DFT results

AgPbSF [P4bm]; HSE06; computed lowest direct bandgap: 2.59 eV
HoSeF [P4/nmm]; HSE06 (remark: 4f levels left out); computed lowest direct bandgap: 1.78 eV
CuNi2(HPO4)2(OH)2 [P2_1/c]; HSE06; computed lowest direct bandgap: 4.06 eV
Li4NbS2Cl3 [P6_3/mmc]; HSE06; computed lowest direct bandgap: 1.64 eV